DFT results

Calculations on Sc4AlN5 (space group No. 166) with SCAN (remark: doubtful: it includes the strain energy of another functional's geometry) yield an enthalpy of formation of -2.03 eV/atom. Calculations on ZrVC2 (space group No. 166) with optB88-vdW yield a V/N of 11.0 Å3/atom. Calculations on Ag2CuSn (space group No. 25) (+0.8% biaxial strain in the (001) plane) with PET-OMAD-S (machine-learned potential) yield an E_strained − E_unstrained of 0.807 meV atom⁻¹ and an average in-plane normal stress (+ tensile, − compressive) of 0.855 GPa. With optB88-vdW, we obtain for Si2CGe (space group No. 25) a lowest q = 0 optical phonon frequency ν_opt (minus sign if imaginary) of 166.9 cm^-1. Calculations on Ti3Co3PbSi2 (space group No. 189) with MACE-MPA-0 (machine-learned potential) yield an enthalpy of formation of -0.48 eV/atom. With PBEsol, we obtain for GaAl7N8 (space group P3m1) a calculated minimum direct energy gap of 3.251 eV. Calculations on fluorite-type PtGa2 (space group Fm-3m) (+1.6% biaxial strain in the (001) plane, other dimensions held) with r2SCAN yield a lowest q = 0 optical phonon frequency ν_opt (minus sign if imaginary) of 149.6 cm^-1. With r2SCAN, we obtain for cubic LaCuO3 (started as P4/mmm) a ρ_calc of 7.329 g/cc, an average nearest-neighbor distance of 2.081 Å, a unit-cell parameter a of 3.843 Å and a minimum distance from Cu to any other atom of 1.921 Å. With PBEsol, we obtain for a 2D slab of BiSbS3 (remark: doubtful) a valence band maximum below the vacuum level of 6.11 eV. With PBE+D3(BJ), we obtain for Al2Se2ClBr (space group No. 25) (+2.4% biaxial strain in the (001) plane) a first-shell Al bond distance (max.) of 2.654 Å and a strain component in the direction normal to (001) of -1.358 %. With HSE06, we obtain for Ba2RuTaO6 (space group No. 123) (+3% biaxial strain in the (001) plane, other dimensions held) a net magnetic moment μ of 0.10 Bohr magnetons per atom. Calculations on CaGa2 (space group P6/mmm) (started as P6/mmm) with PBEsol yield a ρ_calc of 4.692 g/cc, an average nearest-neighbor distance of 2.729 Å and a cell parameter along the c axis of 3.891 Å. In the lab, it shows a = 4.323, c = 4.323 Å (AlB2 type). Calculations on CoCu (space group P3m1) with PBEsol yield an electronic density of states near the Fermi level (within about 0.2 eV) of 0.777 states/eV per atom, a spin polarisation near the Fermi level of -55.31 % and a maximum site-projected spin moment of 1.675 μ_B. With r2SCAN+D3(BJ), we obtain for LuYAl2O6 (space group Imm2) (remark: doubtful: it includes the strain energy of another functional's geometry) an enthalpy of formation of -3.65 eV/atom. Calculations on CoAgNi (space group P3m1) (-2.25% uniaxial strain along [0001], other dimensions held) with vdW-DF (remark: doubtful) yield a net magnetic moment μ of 0.00 Bohr magnetons per atom. With PBEsol+SOC, we obtain for a 2D slab of molybdenum ditelluride (MoTe2) a calculated electronic band gap of 1.09 eV.